Simulation summary

[TM] Zr3GeN (space group Cmcm), C(N), 1 in 6 (remark: doubtful: it includes the strain energy of another functional's geometry): ΔE_sub = 1.9 eV
[r2SCAN meta-GGA] Hf2CrSi2 (space group P4/mbm), Ti(Cr), 1 in 6: ΔE_sub = -1.0 eV
[r²SCAN+D3(BJ)] pilsenite (Bi4Te3), Ti(Bi) (3-fold site), 1 in 16 (remark: doubtful): ΔE_sub = 1.3 eV
[r²SCAN+rVV10] TiMoNi4Si9 (space group Cm), Co(Ni) (site 4 of 4), 1 in 12: ΔE_sub = -0.4 eV
[DFT-LDA] Ba2MgGe2O7 (space group P-42_1m), Cl(O) (next to 1 Ge), 1 in 14 (remark: doubtful: it includes the strain energy of another functional's geometry): ΔE_sub = 3.2 eV
[PET-OMat-S (machine-learned potential)] lithium triniobate (LiNb3O8) (space group Cmcm), Pb(Li), 1 in 4: ΔE_sub = 1.7 eV
[HSE06 hybrid DFT] GdAgSi (space group P-62m), Y(Gd), 1 in 9: ΔE_sub = -0.2 eV
[MACE-MPA-0 (machine-learned potential)] In2Ga3AlAs6 (space group P-4m2), Hg substituting for Ga (site 2 of 2), 1 in 6: ΔE_sub = 1.1 eV
[r²SCAN+D3(BJ)] InGa4Al3Se8 (space group P3m1), Si substituting for Al (site 1 of 3), 1 in 12: ΔE_sub = 2.4 eV
[r²SCAN+D3(BJ)-ATM] In2Al4As3Sb3 (space group P3m1), Te(Sb) (site 3 of 3), 1 in 12 (remark: doubtful): ΔE_sub = 0.1 eV
[r2SCAN meta-GGA] YScSe2 (space group R-3m), S(Se), 1 in 14: ΔE_sub = -0.7 eV
[r²SCAN+SOC] Ge5Si2C (space group Pm), P substituting for Ge (site 3 of 5), 1 in 20 (remark: doubtful: it includes the strain energy of another functional's geometry): ΔE_sub = 0.8 eV